First-principles data

HSE03 gives the (10-11) surface of Lu2O3 (space group R-3c) (9.2 Å film) an E_vac − E_CBM of 2.0 eV. Experiment gives Lu2O3 (Ia-3) an electron affinity of 2 eV.
MACE-MPA-0 (machine-learned potential) gives SrCuO2 (space group P2_1/m, monoclinic) an atomic volume of 15 A^3/atom.
r2SCAN meta-GGA gives CuAg3Si2S2Se4 (space group P1, triclinic) a hole effective mass (harmonic mean over directions) of 1.112 m0 and a Cu2SiSSe2–Ag2SiSSe2 mixing energy (Cmc21 endmembers as reference) of 7.418 meV/atom.
DFT-LDA gives the S_{I} defect in calcium iodide (space group R-3m, rhombohedral) (1/24 substitution) a total magnetic moment per cell of 1 μB.
HISS predicts that the La6GeSe5(010) surface (space group C2/m, monoclinic) (6.4 Å slab) has a density of states within about 0.2 eV of the Fermi energy of 0.310 states/eV per atom.
optB88-vdW predicts that the P_{B} defect in AlB2-type chromium diboride (6.25% P-doped) has a density of states within about 0.4 eV of the Fermi energy of 0.676 states/eV per atom, a spin polarization near the Fermi level of 41.09 %, a total magnetic moment per cell of 12.99 μB and a maximum local spin moment of 1.646 μB.
r2SCAN meta-GGA gives the Ga_{Ge} defect in SnGeSi6 (space group P3m1, trigonal) (1/4 substitution) an energy of substitution of 0.2 eV.
DFT-LDA gives SnGe15 (space group P-42m, tetragonal) a density of states within about 0.4 eV of the Fermi energy of 0.059 states/eV per atom.
r2SCAN meta-GGA predicts that VRh3 (space group P63/mmc) has a theoretical band gap of 0.0 eV.
HSE06 hybrid DFT predicts that the VInF3(110) surface (space group C2/m, monoclinic) (11.1 Å slab) has a maximum local spin moment of 2.034 μB.
r2SCAN meta-GGA gives a (110)-oriented film of MgYPdAu (thickness ≈ 12 Å, Cu substituted for the outermost Au) an electron work function of 3.3 eV.
PET-OMat-S (machine-learned potential) gives the Hf2FeCu(110) surface (space group P4/mmm, tetragonal) (4.4 Å slab) a specific surface energy of 1.5 J/m2.
WC predicts that MgVO3 (space group Cmcm, orthorhombic) has a maximum local spin moment of 0.975 μB.
r2SCAN meta-GGA gives Cd4MgS3TeSe (space group Cm) an atomic volume of 27 A^3/atom.
r2SCAN meta-GGA gives the HfTiN2(11-20) surface (space group R-3m, rhombohedral) (6.2 Å slab) a specific surface energy of 3.0 J/m2.
r2SCAN+SOC gives the V_{Pt}^0 defect (site 3 of 4) in Pt9Pd2Zn (space group P4/mmm, tetragonal) (48-atom supercell) a density of states within about 0.4 eV of the Fermi energy of 1.093 states/eV per atom.